DFT results

| compound | space group | system | functional | remark | energy of defect formation with the Fermi level at the gap centre [eV] |
|---|---|---|---|---|---|
| Ba₂S₄Ti | P2₁/m | tantalum-on-titanium substitution, at the allowed chemical potentials that minimize its formation energy | r²SCAN+rVV10 with HSE06 band edges | further charges may be stable | 0.19 |
| HgS₂Zn | Cm | interstitial mercury, at the allowed chemical potentials that minimize its formation energy | r²SCAN with HSE06 band edges | further charges may be stable | 1.06 |